DFT results

Crystal	Space group	Case	Functional	Result	measured
Ba2SeH2	I4/mmm, no. 139	+1.6% axial strain along [100] at fixed cross-section	hybrid DFT (HSE06)	average nearest-neighbor distance 2.812 Å; shortest bond length from Ba to its first coordination sphere 2.636 Å; largest Ba–ligand distance in the first coordination shell 2.650 Å	-
VTiPtSe6	P3m1, no. 156	with the lattice vectors of VSnPtSe6	DFT (LDA)	magnetization M 0.13 μB/atom	-
C15 ZrFe2	Fd-3m, no. 227	ε_biax = -0.5% in the (001) plane	DFT-PBEsol	ρ_calc 8.179 g/cc; average nearest-neighbor distance 2.575 Å; shortest bond length from Fe to its first coordination sphere 2.434 Å; largest Fe–ligand distance in the first coordination shell 2.446 Å; perpendicular strain ε_⊥ along the (001) normal 0.545 %	unstrained ZrFe2 (Fd-3m): density 7.69 g/cm³
HfTiSiGe	P21/m, no. 11	ε_biax = +1.6% in the (001) plane	TPSS	DOS within ~0.2 eV of E_F 0.386 states/eV per atom	-